DFT results

compound	space group	case	theory	remark	vacuum work function [eV]
(010) C₂PS₃Y₆ surface	#12	11.3 Å thick layer	DFT-PBEsol	-	2.4
(112̄0) Sn₃SrTi surface	#194	3.5 Å thick layer	DFT-HSE06	-	4.4
(110) CrV surface	#74	7.0 Å thick layer	DFT-r2SCAN	-	4.1
Co₂PtSi₂	-	(100) film, approximately 13 Å thick, indexed in the ordered unit cell, with Ir on the outermost Co sites	rev-vdW-DF2	-	5.1
(100) CaNbO₃ surface	#62	11.3 Å thick layer	DFT-r2SCAN	-	2.9
(112̄0) CHf₂Mg surface	#166	6.5 Å thick layer	DFT-PBEsol	-	3.3
BaCoNiP₂	-	(100) film, roughly 8 angstroms thick	rev-vdW-DF2	-	3.9
Ta₃W	-	(110) film, around 9 angstroms thick, outermost tungsten swapped out for rhenium	HISS	-	4.9
(111) Ir₃Rh surface	#221	8.8 Å thick layer	MS1	-	5.5
(010) Ag₄Al₃ surface	#8	7.4 Å thick layer	r²SCAN+D3(BJ)	-	4.1
ScZr8	P6/mmm	(10-10) surface, 7.4 Å film	DFT-PBEsol	-	4.2
(110) Ba₅Ca surface	#123	10.3 Å thick layer	vdW-DF2	-	2.7
(101̄0) Bi₂Li₄Sr surface	#166	4.1 Å thick layer	TASK	-	2.3
(110) FeMnTa₂ surface	#123	4.3 Å thick layer	DFT-HSE06	-	4.6
(100) FeNi₃Pt₄ surface	#139	3.8 Å thick layer	DFT-PBEsol	-	5.4
(100) Cu₂La₂O₅ surface	#12	12.2 Å thick layer	OFR2	doubtful	4.3
Sc3Rh2PdGa3	P-62m	(10-10) surface, 18.6 Å film	vdW-DF2	-	4.2
W4MoSi10	C2/m	(100) surface, 8.3 Å film	r²SCAN+rVV10	-	4.6
Mg2IrSi2	P4/mbm	(100) surface, 15.5 Å film	HSE12s+SOC	-	4.1
(100) FeNi₅Pd₂ surface	#139	3.6 Å thick layer	DFT-r2SCAN	-	4.9
(101) Bi₄PdRh surface	#123	15.4 Å thick layer	DFT-HSE06	-	4.2
(110) AgScY₂ surface	#123	9.9 Å thick layer	DFT-r2SCAN	-	2.9
Al₃IrLa	-	(100) film, around 9 angstroms thick, outermost aluminum swapped out for indium	HISS+SOC	-	4.0
CV₃	-	(100) film, around 8 angstroms thick, outermost vanadium swapped out for niobium	DFT-r2SCAN	-	4.5